Calculated properties

epsilon-silver vanadium oxide (space group C2/m, No. 12)
functional: r2SCAN with spin–orbit coupling
remark: The undoped crystal's own electrons and holes change the coefficient by 10 μV/K or more up to 10¹⁸ per cm³ at 600 K and up to 10²⁰ at 900 K, and the second set's often at heavier doping and lower temperature too. Those values, of which some even have their sign reversed, hang on the gap, and on giving electrons and holes the same relaxation time. r2SCAN usually makes a gap too narrow. HSE06 gives these bands a gap of 1.87 eV
σ/τ (undoped, best-conducting axis, 600 K): 0.017 ×10¹⁸ per Ω m s
σ/τ (undoped, best-conducting axis, 900 K): 0.33 ×10¹⁸ per Ω m s
undoped σ/τ along the second-best conducting axis at 600 K: 0.0025 ×10¹⁸ per Ω m s
undoped σ/τ along the second-best conducting axis at 900 K: 0.033 ×10¹⁸ per Ω m s
intrinsic conductivity per relaxation time σ/τ at 600 K along the least conductive axis: 0.00094 ×10¹⁸ per Ω m s
intrinsic conductivity per relaxation time σ/τ at 900 K along the least conductive axis: 0.013 ×10¹⁸ per Ω m s

BaScBSe4 (space group P21/m, No. 11)
functional: DFT-r2SCAN
remark: has imaginary modes
high-frequency dielectric constant: 6.83
refr. index: 2.61
optical anisotropy Δn: 0.208
below-bandgap Fresnel reflectance: 0.199
αe: 26.8 Å³ per formula unit
largest ωLO among the polar modes: 604 cm-1

zinc silicate-III, hole transport
functional: r2SCAN with spin–orbit coupling
maximum PF/τ at room temperature: 13 ×10¹⁰ W/(m K² s)
maximum PF/τ at 600 K: 25 ×10¹⁰ W/(m K² s)
maximum PF/τ at 900 K: 29 ×10¹⁰ W/(m K² s)

GaAlS3 (space group Cc, No. 9)
functional: DFT-r2SCAN
high-frequency dielectric constant: 4.95
ε_ion: 3.60
refr. index: 2.22
optical anisotropy Δn: 0.061
below-bandgap Fresnel reflectance: 0.144
αe: 14.9 Å³ per formula unit

ordered W0.5Mo0.5Se2 (space group P-6m2, No. 187), hole transport
functional: HSE06 with spin–orbit coupling
thermopower S with 1e+18 carriers/cm³ at 600 K: 578 uV/K
thermopower S with 1e+19 carriers/cm³ at 600 K: 381 uV/K
thermopower S with 1e+20 carriers/cm³ at 600 K: 191 uV/K
thermopower S with 1e+21 carriers/cm³ at 600 K: 58 uV/K

chalcopyrite ZnGeSb2 (space group I-42d, No. 122), conduction electrons
functional: HSE06 with spin–orbit coupling
thermopower S with 1e+18 carriers/cm³ at 900 K: -228 uV/K
thermopower S with 1e+19 carriers/cm³ at 900 K: -381 uV/K
thermopower S with 1e+20 carriers/cm³ at 900 K: -227 uV/K
thermopower S with 1e+21 carriers/cm³ at 900 K: -92 uV/K

AgCoInF6 (space group P-31c, No. 163)
functional: r2SCAN+U and HSE06
low-frequency dielectric constant: 6.0

Cs2CeCl6 (space group P-3m1)
functional: r2SCAN+rVV10
Δa/a (%) per 1% ΔV/V: 0.30
percentage lattice strain Δc/c at 1% volume dilatation: 0.39

Ga4Al2O9 (space group P-3c1)
functional: DFT-r2SCAN
vibrational frequency with the highest IR intensity: 523 cm-1
integrated intensity of the strongest infrared absorption band: 4214 km/mol
total infrared absorption intensity: 11399 km/mol
largest ωLO among the polar modes: 780 cm-1

SbTe (space group P-3m1, No. 164)
functional: HSE06 with spin–orbit coupling
ni at room temperature: 1.3e+19 per cm³
ni at 600 K: 2.8e+19 per cm³
ni at 900 K: 5.1e+19 per cm³

2H-copper scandium oxide (space group P63/mmc, No. 194)
functional: DFT-r2SCAN
remark: without LO-TO splitting
highest optical phonon frequency at Γ: 745 cm-1

BiIn2Se4 (space group Imma, No. 74), T = 300 K
functional: r2SCAN+rVV10
frequency at which the normalised accumulated lattice thermal conductivity for 100 nm crystallites reaches 50%: 27 cm-1
frequency at which the normalised accumulated lattice thermal conductivity for 100 nm crystallites reaches 90%: 106 cm-1